First-principles data

Y2PtO5 (yttrium platinum oxide) [No. 84] by DFT (r2SCAN) => net magnetic moment μ 0.00 μB/atom
Mg2Hf3Ta2N8H2 [No. 166], plane: (0 0 1), along: 1 0 0 by DFT (r2SCAN) => ideal shear strength on the (001) plane along the a axis 0.9 GPa, shear strain γ at the maximum of the stress–strain curve 2 %
BiTiOsO6 (bismuth titanium osmium oxide) [No. 33], (001)-oriented surface by DFT (r2SCAN) (remark: may be polar) => surface energy σ 1.08 J/m²
Zn2N (zinc nitride) [No. 166] by DFT (r2SCAN) => ΔH_f 0.00 eV per atom
InSn2As [R3m] by r2SCAN+rVV10 => crystal density 5.61 g/cc, energy above the convex hull of competing phases 62 meV/atom, cohesive energy 3.28 eV per atom, DOS at the Fermi level 0.03 per eV per atom
MgCd2FeSn2O8 [No. 12] by r2SCAN+U => atomic volume 12.9 A^3/atom
Y4Co3MnO14 (yttrium cobalt manganese oxide) [No. 166] by r2SCAN+U => crystal density 5.63 g/cc, energy above the convex hull of competing phases 44 meV/atom
Sr2InO3I [No. 129] by r2SCAN+rVV10 => atomic volume 20.0 A^3/atom